{"compound": "RbLaS2", "space_group": "R-3m", "method": "r²SCAN", "optical dielectric constant calculated with r2SCAN": 4.37}
{"compound": "monoclinic lithium aluminum telluride", "space_group": "Cc", "method": "r²SCAN", "optical dielectric constant calculated with r2SCAN": 5.59}
{"compound": "tetragonal Sr3Sc2O5Cl2", "space_group": "I4/mmm", "method": "r²SCAN", "optical dielectric constant calculated with r2SCAN": 3.64}
{"compound": "trigonal ZrSeS", "space_group": "P3m1", "method": "r²SCAN", "optical dielectric constant calculated with r2SCAN": 9.50}
{"compound": "tetragonal Bi2SeSF2", "space_group": "P4/nmm", "method": "r²SCAN", "optical dielectric constant calculated with r2SCAN": 12.29}
{"compound": "Ac2SeF4", "space_group": "R-3m", "method": "r²SCAN", "optical dielectric constant calculated with r2SCAN": 3.72}
{"compound": "monoclinic LiLu3O5", "space_group": "C2", "method": "r²SCAN", "optical dielectric constant calculated with r2SCAN": 3.78}
{"compound": "Rb2PoI6", "space_group": "I4/m", "method": "r²SCAN", "optical dielectric constant calculated with r2SCAN": 4.93}